First-principles data

According to SevenNet-l3i5+D3(BJ) (machine-learned potential), SbScSe2Te (R3m) has a ΔEf of -0.82 eV atom⁻¹.

At the rev-vdW-DF2 level, PbWSe4 (P2/m) shows a theoretical energy gap of 0.00 eV.

At the DFT (PBEsol) level, rocksalt CsBr shows a ρ of 3.784 g/cc, a mean NN distance of 3.601 Å, an a of 7.202 Å and a ⟨d⟩ from the Br site to its 6 NNs of 3.601 Å. In the lab, it shows a = 7.23 Å (β, rock-salt). In the lab, CsBr (cubic, Pm-3m) shows a density of 4400 kg/m³ (298 K).

According to DFT-LDA, MnVO4 (P21/c) has a DOS near EF (about ±0.4 eV) of 0.525 states/eV per atom, a spin polarisation of the electronic states near the Fermi level of -4.30 % and a largest atomic spin magnetic moment of 2.707 μ_B.

At the r2SCAN meta-GGA level, MgSc (Pm-3m) shows a DOS near EF (about ±0.2 eV) of 1.065 states/eV per atom and a mean Fermi speed of 3.725 10⁵ m/s.

According to r2SCAN meta-GGA, InGaO3 (C2/m) (at 4 GPa) has a theoretical min. direct gap of 2.285 eV. When InGaO3 (β-Ga2O3 type, C2/m) at ambient pressure is measured, the band gap is 3.3 eV (approximate).

At the r2SCAN meta-GGA level, InAlBi2 (R3m) shows a mean atomic volume of 35.5 Å³ per atom.

At the PBE+D3(BJ) level, AuGaCl4 (C2/m) shows an electron band mass of 0.43 m_e.